Computed values

Q: What does r2SCAN+rVV10 give for YRhBi<sub>2</sub> (P4/nmm, No. 129)?
A: The ħω_p is 5.13 eV, the RMS Fermi velocity is 6.98 ×10⁵ m/s, the ρλ is 14.4 ×10⁻¹⁶ Ω m², the minimum plasma frequency is 3.51 eV, the Drude plasma energy (maximum over directions) is 5.77 eV and the ρλ product along the best axis is 11.7 ×10⁻¹⁶ Ω m².

Q: What does r2SCAN give for Ni<sub>8</sub>PtGe<sub>2</sub> (Immm, No. 71)?
A: The ħω_p is 3.17 eV, the RMS Fermi velocity is 2.31 ×10⁵ m/s, the ρλ is 13.1 ×10⁻¹⁶ Ω m², the minimum plasma frequency is 2.63 eV, the Drude plasma energy (maximum over directions) is 3.73 eV and the ρλ product along the best axis is 9.35 ×10⁻¹⁶ Ω m².

Q: What does r2SCAN give for LaLuO<sub>2</sub> (R-3m, No. 166)?
A: The ħω_p is 3.24 eV, the RMS Fermi velocity is 6.15 ×10⁵ m/s, the ρλ is 30.3 ×10⁻¹⁶ Ω m², the minimum plasma frequency is 1.53 eV, the Drude plasma energy (maximum over directions) is 3.81 eV and the ρλ product along the best axis is 22.0 ×10⁻¹⁶ Ω m².

Task: estimate the r2SCAN+U+rVV10 result for CsHg<sub>2</sub>MnI<sub>8</sub> (P-1, No. 2).
Answer: ħω_p 0.96 eV, RMS Fermi velocity 1.58 ×10⁵ m/s, ρλ 94.8 ×10⁻¹⁶ Ω m², minimum plasma frequency 0.42 eV, Drude plasma energy (maximum over directions) 1.35 eV and ρλ product along the best axis 59.3 ×10⁻¹⁶ Ω m²

Task: estimate the r2SCAN result for Pd2GeSi (Pmn21).
Answer: ħω_p 5.17 eV, RMS Fermi velocity 8.01 ×10⁵ m/s, ρλ 15.2 ×10⁻¹⁶ Ω m², minimum plasma frequency 4.86 eV, Drude plasma energy (maximum over directions) 5.54 eV and ρλ product along the best axis 12.6 ×10⁻¹⁶ Ω m²

Q: What does r2SCAN give for BaAg<sub>2</sub>Zn<sub>5</sub> (Immm, No. 71)?
A: The ħω_p is 5.21 eV, the RMS Fermi velocity is 6.66 ×10⁵ m/s, the ρλ is 13.4 ×10⁻¹⁶ Ω m², the minimum plasma frequency is 4.40 eV, the Drude plasma energy (maximum over directions) is 5.73 eV and the ρλ product along the best axis is 10.6 ×10⁻¹⁶ Ω m².

Q: What does r2SCAN+rVV10 give for BaAgSnTe3 (P21/m)?
A: The ħω_p is 1.38 eV, the RMS Fermi velocity is 2.47 ×10⁵ m/s, the ρλ is 68.4 ×10⁻¹⁶ Ω m², the minimum plasma frequency is 1.10 eV, the Drude plasma energy (maximum over directions) is 1.55 eV and the ρλ product along the best axis is 53.3 ×10⁻¹⁶ Ω m².

Q: What does r2SCAN give for Ta4Nb3W2 (C2/m)?
A: The ħω_p is 6.97 eV, the RMS Fermi velocity is 5.63 ×10⁵ m/s, the ρλ is 6.06 ×10⁻¹⁶ Ω m², the minimum plasma frequency is 6.35 eV, the Drude plasma energy (maximum over directions) is 7.91 eV and the ρλ product along the best axis is 4.57 ×10⁻¹⁶ Ω m².

Q: What does r2SCAN give for Y<sub>2</sub>AgZn<sub>16</sub> (R3m, No. 160)?
A: The ħω_p is 3.83 eV, the RMS Fermi velocity is 5.66 ×10⁵ m/s, the ρλ is 20.8 ×10⁻¹⁶ Ω m², the minimum plasma frequency is 3.80 eV, the Drude plasma energy (maximum over directions) is 3.84 eV and the ρλ product along the best axis is 20.0 ×10⁻¹⁶ Ω m².

Task: estimate the r2SCAN result for MgHf<sub>2</sub>P<sub>3</sub> (P-3m1, No. 164).
Answer: ħω_p 4.08 eV, RMS Fermi velocity 7.61 ×10⁵ m/s, ρλ 22.8 ×10⁻¹⁶ Ω m², minimum plasma frequency 2.45 eV, Drude plasma energy (maximum over directions) 4.69 eV and ρλ product along the best axis 17.3 ×10⁻¹⁶ Ω m²

Task: estimate the r2SCAN result for CaYSc2 (P4mm).
Answer: ħω_p 1.90 eV, RMS Fermi velocity 3.20 ×10⁵ m/s, ρλ 45.0 ×10⁻¹⁶ Ω m², minimum plasma frequency 1.26 eV, Drude plasma energy (maximum over directions) 2.15 eV and ρλ product along the best axis 36.0 ×10⁻¹⁶ Ω m²

Task: estimate the r2SCAN result for Cr<sub>3</sub>Fe<sub>3</sub>GeAs<sub>2</sub> (P-62m, No. 189).
Answer: ħω_p 3.15 eV, RMS Fermi velocity 2.95 ×10⁵ m/s, ρλ 18.4 ×10⁻¹⁶ Ω m², minimum plasma frequency 2.67 eV, Drude plasma energy (maximum over directions) 3.93 eV and ρλ product along the best axis 13.7 ×10⁻¹⁶ Ω m²